Calculated properties

Calculations on arsenopyrite-type FeAsTe with r²SCAN+rVV10 yield a mass per unit volume of 8.08 g/cc, an E_hull (compound itself excluded from the hull) of -17 meV/atom and a cohesive energy (E_coh) of 3.64 eV atom⁻¹. Measurements on FeAsTe (P21/c) find a density of 7.98 g/cm³ (arsenopyrite type, 298 K, X-ray density).
Calculations on KMgAsO4 [Pna21] with r²SCAN yield a mass per unit volume of 3.03 g/cc, an E_hull (compound itself excluded from the hull) of 38 meV/atom and a cohesive energy (E_coh) of 4.52 eV atom⁻¹.